{"compound": "Mg5Te4S", "space_group": "P3m1", "method": "r2SCAN+rVV10", "energy offset between the first and second valence bands [eV]": 0.00}
{"compound": "Na2NpPuCl8", "space_group": "P2/m", "method": "r2SCAN+rVV10", "heat of formation [eV atom⁻¹]": -2.3}
{"compound": "Sc6Mg5Sn", "space_group": "Cmmm", "method": "r2SCAN meta-GGA", "main component V_zz of the EFG tensor at Sn [×10²¹ V/m²]": 1.32, "(V_xx − V_yy)/V_zz at the Sn site": 0.26}
{"compound": "Sb2SiTe4", "space_group": "R-3m", "method": "r2SCAN+rVV10 shifted to the HSE06 gap", "theoretical absorption onset energy minus bandgap [eV]": 0.10, "direct absorption edge (α = 10 μm⁻¹) [eV]": 0.92, "direct absorption coefficient at 589 nm [per μm]": 100, "maximum theoretical PV efficiency for a 0.5-micrometer-thick absorber (direct absorption only) [%]": 8.9}
{"compound": "TiGa6", "space_group": "P63/mmc", "method": "r2SCAN meta-GGA", "main component V_zz of the EFG tensor at Ti [×10²¹ V/m²]": -1.41, "(V_xx − V_yy)/V_zz at the Ti site": 0.00, "magnitude of C_Q(Ti) [MHz]": 8.45, "highest ν_NQR(Ti) [MHz]": 1.81}
{"compound": "Zr5GeBi2", "space_group": "Pbam", "method": "r2SCAN meta-GGA", "electronic density of states at the Fermi level N(E_F) [per eV per atom]": 0.63}
{"compound": "Ta3RhIr2", "space_group": "P4/mmm", "method": "r2SCAN meta-GGA", "electronic density of states at the Fermi level N(E_F) [per eV per atom]": 0.70}
{"compound": "FePdAs", "space_group": "P21/m", "method": "r2SCAN meta-GGA", "heat of formation [eV atom⁻¹]": -0.2}
{"compound": "RaSr3Co4O12", "space_group": "P1", "method": "HSE06 hybrid DFT", "theoretical energy band gap [eV]": 2.8}
{"compound": "Rb3Sc2US6", "space_group": "C2/m", "method": "r2SCAN+rVV10", "absolute local spin moment on U including SOC [μB]": 2.33, "total spin mag. moment incl. SO coupling [μB per formula unit]": 2.86}
{"compound": "Nb3AlC2", "space_group": "P63/mmc", "method": "r2SCAN meta-GGA", "L*": 80, "a* value": 1, "CIELAB b*": 5, "C*": 6}
{"compound": "Cr4Co8Al3Ge", "space_group": "R-3m", "method": "r2SCAN meta-GGA", "volume [Å^3/atom]": 11}
{"compound": "Rh4In3Ga", "space_group": "P4/mmm", "method": "r2SCAN meta-GGA", "real relative permittivity (n² − k²) at 633 nm": 0.47, "imaginary permittivity ε″ at 633 nm": 14}
{"compound": "W3MoTe6Se2", "space_group": "P-6m2", "method": "r2SCAN+rVV10", "average Bader volume of W [Å3]": 16.5, "average Bader volume of Mo [Å3]": 14.8, "average Bader volume of Te [Å3]": 29.3, "average Bader volume of Se [Å3]": 26.0}
{"compound": "TaNb2Pd8", "space_group": "C2/m", "method": "r2SCAN meta-GGA", "interband part of Im ε(ω) at a photon energy of 3 eV": 25, "interband part of Im ε(ω) at a photon energy of 5 eV": 9.3}
{"compound": "CaAcPH2", "space_group": "Cmcm", "method": "r2SCAN meta-GGA", "shortest Ca–H distance [Å]": 2.28, "shortest Ac–H distance [Å]": 2.56, "shortest Ca–P distance [Å]": 2.91}